DFT results

| formula | space group | case | functional | result |
|---|---|---|---|---|
| ordered Cs0.5Rb0.5SrAs | P4mm, tetragonal | - | DFT-r2SCAN | me* 0.25 m_0 |
| HfWRuC | P-6m2 | - | DFT-r2SCAN | D(E) averaged from about 0.2 eV below to about 0.2 eV above EF 0.447 states/eV per atom |
| Au5Pd | Cmmm, orthorhombic | constrained to the NiAu5 lattice | DFT-r2SCAN | lowest zone-centre optic mode frequency (negative when imaginary) 78.24 cm^-1 |
| AgPdLu2 | P4/mmm, tetragonal | +1.5% uniaxial deformation along [110] | DFT-PBEsol | strain energy 1.406 meV atom⁻¹; uniaxial tensile stress (negative in compression) 1.587 GPa |